Calculations on AlN(0001) with 0.75 ML F (relative to top-layer Al) and 8.0 HF nm⁻² adsorbed (1.00 nm² cell) with r2SCAN+rVV10 (remark: a rebuilt layer, which a real surface needn't reach; the polar slab has an unscreened field) yield an average initial length of the N–Al back bonds left unbroken by the modification, for surface N atoms that bond to 1 added H of 1.886 Å.